With r2SCAN, we obtain for Sn₃Ag₅ (Cmcm) a computed VBM–CBM gap of 0.0 eV.
With r2SCAN, we obtain for AlScO₃ (R3̄) an enthalpy of formation of -3.5 eV atom⁻¹.
With r2SCAN, we obtain for HgMgSi₂P₄ (I4̄) a largest eigenvalue of κ_lat (r2SCAN, phonon BTE, T = 300 K) of 7.28 W/mK.
Calculations on RhFeCa₃O₆ (R3̄c) (temperature: 300) with r2SCAN yield a four-phonon scattering fraction for heat-carrying modes at 300 K from the Boltzmann transport equation with r2SCAN of 8.0 % and a phonon mean free path at which the normalized cumulative κL reaches 0.5 (BTE with r2SCAN, T = 300 K) of 14.7 nm.
Calculations on CdCu₂SiSe₄ (I4̄2m) with HSE06 yield a computed direct gap Eg^dir of 1.55 eV.
With r2SCAN, we obtain for LaSr₃Si₈ (P4̄m2) a blueshift of the highest-frequency Raman-active mode under 1% linear compression of 10.8 cm⁻¹.
Calculations on VGaNaO₄ (P2/c) with r²SCAN+U yield a volume of 12 A^3/atom.
With r²SCAN+rVV10, we obtain for the (21-31) surface of Ge4TeSe3 (R3m) (remark: perhaps lowered by a distortion) a surface energy of 0.4 J/m².
With r2SCAN, we obtain for the (230) surface of MgAl2GeN4 (Pmn21) a surface energy of 2.1 J/m².
With rev-vdW-DF2, we obtain for AlGa₂N₃ (Cmc2₁) a density ρ of 5.12 g/cm3 and a decomposition energy (negative if stable) of 2 meV atom⁻¹.
Calculations on Sn₂Zn₃O₇ (Cmc2₁) with r2SCAN yield a largest eigenvalue of κ_lat (r2SCAN, phonon BTE, T = 300 K) of 6.08 W/mK.
Calculations on In₅Au₃Gd₂ (Cmc2₁) with r2SCAN yield an enthalpy of formation of -0.6 eV atom⁻¹.
Calculations on AgCd2GaTe4 (Cm) with HSE06 yield a Nv*K* (electrons, HSE06) of 0.8, a me* (HSE06, lightest direction) of 0.09 m_0, a HSE06 electron effective mass along the heaviest direction of 0.17 m_0, a minimum same-k energy spacing from the lowest conduction band to the next near the conduction band minimum in HSE06 of 1.28 eV, an assured HSE06 conduction-band complexity factor of 0.8 and an assured conduction-band density of states effective mass at the HSE06 level of 0.09 m_0.
With Meep, on r²SCAN, we obtain for TlNa (Fd3̄m) a wire grid polariser extinction ratio (ER) at 365 nm of 21.5 dB and a transmittance of the wire-grid polarizer at 365 nm of 72 %.
With r2SCAN, we obtain for the (100) surface plane of half-Heusler NiMgSb (no spin) a work function of 4.0 eV.
Calculations on the (111̄) surface plane of ordered Hf₀.₂₅Zr₀.₇₅O₂ (P1) with r²SCAN+rVV10 yield a surface energy of 1.6 J/m².